{"compound": "LiTlI4", "space_group": "I-4", "method": "HSE06 hybrid DFT", "theoretical minimum direct band gap [eV]": 2.14, "theoretical electronic band gap E_g with SOC included [eV]": 1.79, "theoretical spin-orbit-corrected direct band-gap energy [eV]": 1.83}
{"compound": "Ni2Cu3Zn3", "space_group": "P-62m", "method": "r2SCAN meta-GGA", "avg. Bader vol. (Ni) [Å³]": 12.0, "avg. Bader vol. (Cu) [Å³]": 12.8, "avg. Bader vol. (Zn) [Å³]": 11.5}
{"compound": "TiCuP", "space_group": "Pnma", "method": "r2SCAN meta-GGA", "real relative permittivity (n² − k²) at 633 nm": 1.3, "ε_2 at 633 nm": 15}
{"compound": "CaMgIn6", "space_group": "P-6m2", "method": "r2SCAN meta-GGA", "real relative permittivity (n² − k²) at 633 nm": -32, "ε_2 at 633 nm": 16}
{"compound": "Ti6C5O", "space_group": "C2/m", "method": "r2SCAN meta-GGA", "Im ε_inter at ħω = 0.5 eV": 29, "Im ε_inter at ħω = 0.75 eV": 16, "Im ε_inter at ħω = 1 eV": 12, "Im ε_inter at ħω = 1.25 eV": 8.8, "Im ε_inter at ħω = 1.5 eV": 8.3, "Im ε_inter at ħω = 2 eV": 10}
{"compound": "Li3WO4", "space_group": "P-1", "method": "r2SCAN+U", "nearest-neighbour W–O distance [Å]": 1.84, "nearest-neighbour Li–O distance [Å]": 1.96}
{"compound": "Ir3Zn8", "space_group": "C2/m", "method": "r2SCAN meta-GGA", "Im ε_inter at ħω = 0.5 eV": 43, "Im ε_inter at ħω = 0.75 eV": 27, "Im ε_inter at ħω = 1 eV": 22, "Im ε_inter at ħω = 1.25 eV": 21, "Im ε_inter at ħω = 1.5 eV": 18, "Im ε_inter at ħω = 2 eV": 18}
{"compound": "CdI2-type silicon disulfide", "space_group": "P-3m1", "method": "r2SCAN+rVV10", "electron effective mass [m0]": 0.39}